Calculated properties

| Compound | Space group | Method | Remark | Result | expt. |
|---|---|---|---|---|---|
| Hf3BC2 | Cmcm | the RPA on formation and cohesion (on r2SCAN's orbitals) | - | formation energy by the RPA -0.95 eV per atom; cohesive energy by the RPA 7.43 eV per atom | - |
| CaY2O4 | I-42d | the RPA on formation and cohesion (on r2SCAN's orbitals) | - | formation energy by the RPA -3.62 eV per atom; cohesive energy by the RPA 6.46 eV per atom | - |
| YZrNi2Si2 | Pmn2_1, No. 31 | the RPA on formation and cohesion (on r2SCAN's orbitals) | from hcp Zr | formation energy by the RPA -0.81 eV per atom | - |
| 2H-SiC | P6_3mc, No. 186 | the RPA on formation and cohesion (on r2SCAN's orbitals) | - | formation energy by the RPA -0.35 eV per atom; cohesive energy by the RPA 6.13 eV per atom | SiC (phase not stated): formation enthalpy = -65.3 kJ/mol (298 K, marked uncertain); SiC (β (cubic), F-43m): cohesive energy = 6.34 eV per atom |
| TiMo2N4 | Pnnm, No. 58 | the RPA on formation and cohesion (on r2SCAN's orbitals) | from hcp Ti | formation energy by the RPA -0.84 eV per atom | - |
| Sc4PdPt | Pmc2_1, No. 26 | the RPA on formation and cohesion (on r2SCAN's orbitals) | - | formation energy by the RPA -0.81 eV per atom; cohesive energy by the RPA 4.96 eV per atom | - |
| Zr3Nb2Ge3 | P6_3/mcm, No. 193 | the RPA on formation and cohesion (on r2SCAN's orbitals) | from hcp Zr | formation energy by the RPA -0.80 eV per atom | - |
| cubic antiperovskite Mn3CuN | - | the RPA on formation and cohesion (on r2SCAN's orbitals) | from α-Mn | formation energy by the RPA -0.22 eV per atom | - |